DFT results

PtVSe5 in Cmcm, #63; r2SCAN+rVV10; calculated layer band gap 0.00 eV
Zn2GeSiN4 in I-4, #82; r²SCAN; volume 10.8 Å³/atom
β-Si3N4, silicon-site phosphorus (P_Si), optimal growth conditions for forming the defect; r2SCAN with HSE06 band edges; formation energy with Fermi level at valence band top (charge +1) -1.55 eV; formation energy with Fermi level at valence band top (charge 0) 3.19 eV; formation energy with Fermi level at valence band top (charge -1) 6.54 eV; formation energy with Fermi level at valence band top (charge -2) 11.78 eV; formation energy with Fermi level at valence band top (charge -3) 16.61 eV
Sr3HfTi2O9(10-10) surface in P-3m1, #164, outermost layer a half-occupied layer of O, subsurface SrTiO, 2 O and SrHfO, from the bulk band edges; r²SCAN; electron affinity 4.00 eV
KSrPS4 in Pnma, (100) surface, ending in K over S, from the bulk band edges; HSE06; electron affinity 1.32 eV
Ti3AlO(130) surface in Cmcm, #63, outermost layer Al, subsurface 3 Ti; r²SCAN; surface energy 1.81 J/m2
MgGa2O4 in P4122, #91, oxygen vacancy defect (v_O), 8d site (0.01, 0.26, 0.75); r2SCAN with HSE06 band edges (remark: further charges may be stable); unpaired electrons (charge +2) 0.00; unpaired electrons (charge +1) 1; unpaired electrons (charge 0) 0.00
ScWO4(131) surface in Cmmm, #65, outermost layer O, subsurface O and ScW; r2SCAN+U; outer atoms move out from slab middle (O) 0.17 Å
CdZn4Se4S in Imm2, (010) surface, ending in Zn over Se, Se, Zn and CdS; r²SCAN; outer atoms move out from slab middle (Zn) -0.52 Å
AlVO4(010) surface in C2/m, #12, outermost layer AlVO4, subsurface AlVO4, from the bulk band edges; HSE06; electron affinity 4.45 eV
Sn2P2S6 in Pc, #7, neutral sulfur vacancy defect (v_S), 2a site (0.56, 0.23, 0.96), S-rich conditions; r²SCAN; unrelaxed formation energy 1.49 eV; change of net moment 0.0 μB
BaP2O6 in P212121, (010) surface, ending in O over P and 2 O, from the bulk band edges; r²SCAN; electron affinity 2.77 eV
Na2Ga2GeO6 in C2/m, #12, germanium-site aluminum (Al_Ge); r2SCAN with HSE06 band edges (remark: further charges may be stable); emission width at 300 K (electron capture at charge 0) 0.75 eV
Ho2Au2Sn(101) surface in P42/mnm, #136, outermost layer Au, subsurface Ho; r²SCAN; tensile surface stress averaged over directions 0.8 N/m
Ni8Pd in I4/mmm, (100) surface, ending in 3 Ni over Ni2Pd; r²SCAN; moment within spheres of topmost atoms (Ni) 0.96 μB
SrMg5Ga2(010) surface in Immm, #71, outermost layer 2 Mg, subsurface SrMgGa2; r²SCAN; outer atoms move out from slab middle (Mg) -0.10 Å